Calculated properties

When La2FeAlO6 (P4/mmm) is calculated with RPBE, the density of states within about 0.2 eV of the Fermi energy is 0.257 states/eV per atom and the spin polarization near the Fermi level is -58.02 %.